First-principles data

bixbyite indium oxide (Ia-3), vacancy on the indium sublattice next to gallium replacing indium, charge 0, spin 1/2, on the In site with 6 O at a mean 2.19 Å and the In site with 6 O at a mean 2.19 Å, about C1 symmetry, nucleus: In with 6 O at 2.13 to 2.45 Å, 2.45 Å from the atom with the most spin by r2SCAN on HSE06 geometries → indium-115 quadrupole coupling constant eQV_zz/h 214 MHz, net unpaired spin inside the atomic Voronoi polyhedron -0.002 electrons
InGaZnO4 (P2/m), W on In's site next to a vacancy of In, Ga and Zn ordered in rows, charge +1, spin 1/2, on the In site with 6 O at a mean 2.19 Å and the In site with 6 O at a mean 2.19 Å, about C1 symmetry, nucleus: In with 6 O at 2.09 to 2.28 Å, 2.23 Å from the atom with the most spin by PBEsol on HSE06 geometries → indium-115 quadrupole coupling constant eQV_zz/h 138 MHz, net unpaired spin inside the atomic Voronoi polyhedron -0.005 electrons